First-principles data

According to r²SCAN, LaFe₂SiC [Cmcm, no. 63] has a DOS-weighted average of E − E_F over occupied Si 3p states of -3.24 eV, a number of electrons in occupied 2p states per C atom of 3.3 and a DOS-weighted average of E − E_F over occupied C 2p states of -2.92 eV.
According to r²SCAN+rVV10, Ca₃Cu₂Sn₂P₄ [P3̄m1, no. 164] has a shortest Cu–P distance of 2.30 Å, a shortest Sn–P distance of 2.69 Å and a shortest Ca–P distance of 2.92 Å.
According to r²SCAN, NiPdCu₄ [P4/mmm, no. 123] has a CIE L* of 84, a CIELAB a* of 0.00, a colour coordinate b* of 4 and a chroma (C*_ab) of 4.
According to r²SCAN+rVV10, BaSrMnSe3 [Pnma] has an EFG V_zz (Ba) of -4.62 ×10²¹ V/m², an asymmetry parameter of the electric field gradient at Ba of 0.24, an abs(C_Q) for Ba of 26.4 MHz, a highest NQR transition frequency for Ba of 13.3 MHz, an EFG V_zz (Sr) of 2.52 ×10²¹ V/m² and an asymmetry parameter of the electric field gradient at Sr of 0.99.
At the r²SCAN level, VZnAl₂ [I4̄m2, no. 119] shows an average partial charge on vanadium by Bader partitioning of 0.28 e, an average partial charge on zinc by Bader partitioning of -0.97 e and an average partial charge on aluminum by Bader partitioning of 0.35 e.
According to r²SCAN, Ba₂Zn₄Ga₃Al [P4̄m2, no. 115] has an elastic tensor component C11 of 106 GPa, an elastic tensor component C12 of 13.1 GPa, an elastic tensor component C13 of 38.9 GPa, an elastic tensor component C33 of 82.5 GPa, an elastic tensor component C44 of 46.3 GPa and an elastic tensor component C66 of 26.6 GPa.
According to r²SCAN, CaRh₂Ge₂ [I4/mmm, no. 139] has a bare intraband plasma frequency ħω_p of 4.36 eV, a lowest principal unscreened plasma frequency of 3.83 eV, a lowest-energy plasmon of 14.58 eV, a solar absorptance α_s (opaque) of 47 %, a T_lum (film thickness 10 nm) of 32 % and a width of the hyperbolic frequency range of 0.00 eV.
According to r²SCAN, Hf₂Co [Pnma, no. 62] has a Bader volume averaged over Hf sites of 16.0 Å³ and a Bader volume averaged over Co sites of 21.7 Å³.
According to r²SCAN+SOC, C₇H₆ClN₃ [P2₁/c, no. 14] has a spin-orbit-induced spin splitting in the valence band of 0.00 meV, an α (VB spin splitting) of 0.00 eV Å, a conduction-band spin splitting of 0.00 meV and a spin-splitting strength α in the conduction band of 0.00 eV Å.
According to r²SCAN+rVV10, La6PtBi2 [P-62m] has a total spin mag. moment incl. SO coupling of 1.03 μB per formula unit.
According to r²SCAN+rVV10, Rb₃CuTe₂ [R3̄c, no. 167] has a shortest Cu–Te distance of 2.42 Å and a shortest Rb–Te distance of 3.62 Å.
At the r²SCAN level, CaLa₈Co₂ [C2/m, no. 12] shows a ΔE_f of 0.02 eV per atom.
According to r²SCAN+U, TlGaUCl₆ [P3̄1c, no. 163] has an EFG V_zz (Tl) of 2.15 ×10²¹ V/m², an asymmetry parameter of the electric field gradient at Tl of 0.00, an EFG V_zz (Ga) of 0.73 ×10²¹ V/m², an asymmetry parameter of the electric field gradient at Ga of 0.00, an abs(C_Q) for Ga of 3.04 MHz and a highest NQR transition frequency for Ga of 1.52 MHz.
At the r²SCAN level, LiGeTaO₅ [C2/c, no. 15] shows a D_calc of 5.64 g/cm3.
According to r²SCAN, Ra₂PbHfO₆ [Fm3̄m, no. 225] has a r2SCAN band gap without spin-orbit coupling of 2.50 eV.
At the r²SCAN level, Ag₈SiS₆ [Pna2₁, no. 33] shows an electron density-of-states effective mass of 0.24 mₑ, an effective density of states in the conduction band at 300 K of 3e+18 cm⁻³, an energy separation to the next conduction band of 0.91 eV, a m_h* of 2.6 mₑ, a hole DOS effective mass of 2.5 mₑ and an effective DOS N_v (T = 300 K) of 9.8e+19 cm⁻³.